HISS gives N-on-O substitutional defect near the amorphous SiO₂/amorphous InGaZnO₄ heterointerface (6.5 Å into the amorphous InGaZnO4 from interface 1) (remark: one site in one model; includes a wider rearrangement of the stack; an unsure charge correction; the same calculation in HSE06 missed its lab check) a thermodynamic charge-state transition energy (+5/+4) measured from the valence band top of amorphous InGaZnO₄ of 2.27 eV.
TASK predicts that N-decorated O vacancy near the interface of amorphous Al₂O₃ on amorphous InGaZnO₄ (2.0 Å into the amorphous Al2O3 from interface 2) (remark: one site in one model; the glass itself may hold the carrier; the same calculation in HSE06 missed its lab check) has a thermodynamic charge-state transition energy (+1/0) measured from the valence band top of amorphous InGaZnO₄ of 0.92 eV.